Compound, System, Theory, Remark, Nb-I distance in the transition state (breaking bond) [Å], I-H distance in the transition state (forming bond) [Å], Magnitude of the transition state's imaginary frequency (rigid slab) [cm-1], Net Bader charge on the adsorbate in the transition state [e], Zero-point correction to the forward barrier [eV]
the reaction NbI5* + H* → NbI4* + HI* on Si-terminated NbSi2(10-12) precovered with 9.8 H per nm², 1.53 nm² cell, rev-vdW-DF2, "the barrier may be too high, as the path starts above the reactants' lowest state; the surface itself rearranges; the layer rearranges into a higher form than its reference, and a lower one may exist", 4.74, 1.67, 17, -0.42, -0.05